- AlN (F-43m), (110) surface, 7.8 Å film: GGA-PBEsol (remark: doubtful: it includes the strain energy of another functional's geometry) surface energy 2.40 J/m2
- titanium monosilicide (Cmmm, orthorhombic), (100)-oriented surface, 9.0 Å film: LDA (remark: doubtful: it includes the strain energy of another functional's geometry) surface energy 1.96 J/m2
- In3Ga2P3As2 (Imm2, orthorhombic), (010)-oriented surface, 6.1 Å film: r²SCAN (remark: doubtful: it includes the strain energy of another functional's geometry) surface energy 0.75 J/m2
- Al3As2Bi (I-4m2, tetragonal), (100)-oriented surface, 4.2 Å film: GGA-PBE (remark: doubtful: it includes the strain energy of another functional's geometry) surface energy 0.45 J/m2
- RhCu2 (I4/mmm, tetragonal), (001)-oriented surface, 16.4 Å film: GGA-PBEsol surface energy 2.21 J/m2
- YSc5N6 (C2/m, monoclinic), (100)-oriented surface, 14.6 Å film: GGA-PBE surface energy 2.73 J/m2
- cubic double perovskite BYNO, (110)-oriented surface, 8.9 Å film: MACE-MPA-0 (machine-learned potential) surface energy 1.24 J/m2
- NaAs (P212121), (100) surface, 14.8 Å film: GGA-PBEsol surface energy 0.54 J/m2
- B31 rhodium germanide, (100)-oriented surface, 5.7 Å film: optB88-vdW (remark: doubtful: it includes the strain energy of another functional's geometry) surface energy 1.97 J/m2
- HfTiSi4 (P2/c, monoclinic), (001)-oriented surface, 8.4 Å film: GGA-PBE (remark: doubtful: it includes the strain energy of another functional's geometry) surface energy 2.12 J/m2
- MgSiO3 (C2/m), (100) surface, 20.7 Å film: GGA-PBEsol surface energy 1.13 J/m2
- HfTiN (Cmmm, orthorhombic), (010)-oriented surface, 7.5 Å film: GGA-PBE surface energy 2.55 J/m2
- altaite (lead(II) telluride), (001)-oriented surface, 16.1 Å film: GGA-PBEsol surface energy 0.25 J/m2
- RuCo3Ni2 (Pmmm), (110) surface, 6.1 Å film: GGA-PBEsol surface energy 2.43 J/m2
- ZrSi2-type hafnium digermanide, (001)-oriented surface, 5.6 Å film: PET-OMAD-S (machine-learned potential) surface energy 1.48 J/m2
- AlNb2 (P63/mmc), (11-20) surface, 7.0 Å film: GGA-PBE (remark: doubtful: it includes the strain energy of another functional's geometry) surface energy 2.09 J/m2